PBEsol ΔSCF on r²SCAN+rVV10 geometries run on pristine ruthenium (0001) substrate, surface Ru atom (bonded to 9 Ru, and to Cl of the adsorbate; level with the adsorbate-free surface's top heavy atom; one of 7 alike) beside the adsorbed product of the step MoOCl4 → MoOCl3* + Cl*, areal coverage of 0.99 per square nanometer (remark: its lab check passed, but had no case like this; the product may have lower forms) finished: core-level Ru 3d5/2 binding energy (from the Fermi level, calibrated to one measured line) = 279.73 eV, core-level Ru 3d5/2 binding-energy shift (relative to the substrate's own line) = -0.26 eV